Simulation summary

Calculations on potassium copper antimonide (K₃Cu₃Sb₂) in No. 166 with r²SCAN yield a formation energy of -0.3 eV per atom.

Calculations on TiSiAs in P4/nmm with r²SCAN yield a bulk modulus of 135 GPa.

Calculations on Mg₂Cd₈Be₁₀Se₁₅S₅ in No. 7 with HSE06 yield a theoretical band gap of 3.1 eV.

Calculations on CsNa2AlO3 in C2/m with r²SCAN yield a net magnetic moment of 0.0 μB per atom.

Calculations on Cu₂Cd₂Zn₅GeS₁₀ in No. 5 with DD-r²SCANH with spin-orbit coupling yield a theoretical band gap of 2.3 eV.

Calculations on terbium iridium iodide (Tb₆IrI₁₀) in No. 2 with r²SCAN+rVV10 yield a mean electron effective mass of 3.30 electron masses.

Calculations on a (0001)-oriented surface of LuF₃ (lutetium trifluoride) in No. 165 with r²SCAN yield a surface energy of 0.6 J/m².

With r²SCAN+rVV10, we obtain for intermetallic NaLi₁₁Cu₆Sn₆ in No. 156 a volume of 16 Å³ per atom.